Simulation summary

aqueous conversion of [ReO3(H2PO4)(H2O)2] (distorted octahedral, singlet, ligand bound by 1 phosphoryl O, protonated at phosphoryl O ×2) to [ReO3(H2PO4)(H2O)] (trigonal bipyramidal, singlet, ligand bound by 1 phosphoryl O, protonated at phosphoryl O ×2), balanced by liquid water; ligand, in any protonation state: phosphate by r²SCAN-D4/SMD//B3LYP-D4 with no outer waters (remark: not checked against measurements) → standard Gibbs energy change at 25 °C 15.3 kJ/mol
amorphous Ga₂O₃, O atom (bonded to 3 Ga; 2.74 Å from the defect) at an O vacancy with one H 2.4 Å away (charge -1; as H on metal; the missing O was bonded to 4 Ga; the metals nearest to the vacant site are Ga at 1.2 Å, Ga at 1.5 Å, Ga at 3.2 Å, Ga at 3.4 Å and Ga at 3.4 Å) by LAK on r²SCAN geometries (remark: such values missed their lab check; a learned potential made the glass; metals trap two of the electrons) → quadrupole coupling C_Q of ¹⁷O 5.16 MHz
baddeleyite (zirconium dioxide), point defect Pt_Zr, net spin 1 μB at charge -1 and 0 μB at charge -2, in a metastable form at charge -2 by hybrid DFT (HSE06) (remark: one charge is never the lowest (negative U); the host also self-traps holes; such values missed their lab check) → emission width at 0 K (hole capture at charge -2) 0.53 eV
HCOOH* → HCO* + OH* on PF₃-precovered Rh(111) (3.0 PF₃/nm²), 1.01 nm² cell by rev-vdW-DF2 (remark: this method missed its lab check on clean surfaces' barriers; the barrier may be too high, as the path starts above the reactants' lowest state; any barrier to entering the layer is left out) → energy of the transition state relative to the gas-phase reactant -0.21 eV
a-ZnSnO₃, reaction Zn-O + HF → Zn-F + H-O of one molecule with one Zn-O bond, at one 2.09 Å bond picked as typical, with the attacked Zn bonded to 5 O, and the leaving O to 2 Sn and 1 Zn at angles of 97° and 122° to the bond, in the product by r²SCAN+rVV10 (remark: a learned potential made the glass; other bonds change too; the molecule falls apart with no barrier; the attacked bond doesn't fully break) → Bader charge of the attacked Zn 1.32 e, Bader charge of the leaving O -1.32 e, Bader charge of the molecule's F -0.80 e, Bader charge of the transferred H 0.68 e
CuCl + HBr → CuHBrCl (gas phase, oxidative addition) by ωB97X-D3(BJ) (remark: a species has a lower, rearranged form; a species is a high-lying triplet, not what would really form) → reaction entropy at 298 K and 1 bar -105.8 J/(mol K), zero-point contribution to the reaction enthalpy 2.2 kJ/mol
Mo(110) with one threefold-site O atom per two top-layer Mo atoms (2×1 periodicity), Cl atom (bonded to Mo, and to 2 Mo of the surface) of intact adsorbed MoOCl4, coverage 0.89 per nm² by PBEsol ΔSCF on r²SCAN+rVV10 geometries (remark: not checked against measurements; partly dissociated, with a bond stretched by over 18%; at best metastable, as a reacted form is lower) → core-level Cl 2p3/2 binding-energy shift (relative to Cl bonded to Mo in gaseous MoOCl4, after adding the adsorbate-free surface's work function) -1.77 eV
hydroxylated α-cristobalite SiO₂(101) with 4.9 single silanols per nm², etch step (*CH2)2(*O)SiF + HF(g) + NH3(g) → (*CH2)(*O)SiF2 + *CH3 + NH3(g) (HF breaking the Si-C back bond, with NH3 as the proton's relay; CH2 in place of two of the site's O neighbours), 1.63 nm² cell by HSE06-D3(BJ)//r²SCAN+rVV10 (remark: not checked against measurements; a proton is already shared or passed in the adsorbed state) → co-adsorption energy of both molecules before reaction (negative if bound) -1.51 eV
2H-aluminum nitride, Si_Al–Y_Al, charge +1, atom: Si with 4 N at 1.73 to 1.79 Å, part of the defect by DFT (r2SCAN) → Bader charge of Si (ground state) 3.02 e
diamond cubic Si (space group Fd-3m), C on Si's site next to Sb on Si's site, net spin 1 μB at charge 0 and 0 μB at charge -1 by DD-r²SCAN (remark: such values missed their lab check) → relaxation energy (charge 0, from the geometry of charge -1) 0.19 eV, Huang Rhys factor (charge 0, from the geometry of charge -1) 7.2, effective phonon energy (charge 0, along the 0/-1 configuration coordinate) 26 meV, relaxation energy (charge -1, from the geometry of charge 0) 0.16 eV, Huang Rhys factor (charge -1, from the geometry of charge 0) 5.7, effective phonon energy (charge -1, along the 0/-1 configuration coordinate) 27 meV
a single Bi adatom at a B step (with a triangular microfacet) of Zn(0001) by RPBE (remark: the same calculation in r2SCAN+rVV10 missed its lab check on barriers; the adatom is metastable, as it's lower once it enters or rearranges the surface) → hopping barrier on the upper terrace 0.055 eV, hopping barrier along the step's foot 0.336 eV, barrier for descending the step by a hop, from its upper edge 0.570 eV, Ehrlich-Schwoebel barrier by a hop (descent saddle less terrace saddle) -0.049 eV
rutile (titania), point defect Al_Ti, net spin 1 μB at charge 0 and 0 μB at charge -1 by hybrid DFT (HSE06) (remark: depends on the cell's size; such energies were too low in their lab check) → vertical emission energy if radiative (electron capture at charge 0) 1.60 eV
In-Ga-Zn oxide (amorphous, 4:2:3 metal atomic ratio), In atom (bonded to 5 O; 4.00 Å from the defect) at an O vacancy (charge +2; the missing O was bonded to 1 In, 1 Ga and 1 Zn; nearest metals In at 2.3 Å, Zn at 2.7 Å, Zn at 2.7 Å, Ga at 3.2 Å and Ga at 3.4 Å) by LAK on r²SCAN geometries (remark: such values missed their lab check, which had only other elements; a learned potential made the glass; includes a lasting rearrangement of the glass) → quadrupole coupling C_Q of ¹¹⁵In 194 MHz
InGaZnO₄ (amorphous, 6.9 surface OH per nm²), Cl atom (in Cl4Ta; bonded to Ta) of reacted TaCl5 (split into Cl4Ta (on In and O) and Cl (on Ga)), coverage 0.86 per nm² by PBEsol ΔSCF on r²SCAN+rVV10 geometries (remark: not checked against measurements; one small patch, and a learned potential made the glass; the surface is metastable, as it has a lower form; other products may be lower) → core-level Cl 2p3/2 binding-energy shift (relative to Cl bonded to Ta in gaseous TaCl5, a mean over 5 such atoms) -3.00 eV
ZrSiO4 (space group I41/amd), N on O's site next to a vacancy of O, charge +3 by DFT (r2SCAN) → Bader charge of O (one atom 3.1 Å from the defect's centre) -1.49 e, Bader charge of O (mean over 2 atoms 3.2 Å from the defect's centre) -1.50 e, Bader charge of O (one atom 3.3 Å from the defect's centre) -1.48 e, Bader charge of Si (one atom 3.5 Å from the defect's centre) 3.18 e, Bader charge of Si (one atom 3.6 Å from the defect's centre) 3.17 e, Bader charge of O (one atom 3.7 Å from the defect's centre) -1.48 e
the reaction 1/2 [RuCl2(CO)3]2(g) + 5/3 Al(C2H5)3(g) → RuAl(s) + 2/3 AlCl3(g) + 5 C2H4(g) + 3 CO(g) + 5/2 H2(g) by optB88-vdW//rev-vdW-DF2 (remark: this method missed its lab check, putting depositions too far uphill) → electronic reaction energy 4.36 eV, reaction free energy with each gas at 1 bar (200 °C) -2.33 eV, reaction free energy with each gas at 1 bar (300 °C) -3.53 eV, reaction free energy with each gas at 1 bar (400 °C) -4.72 eV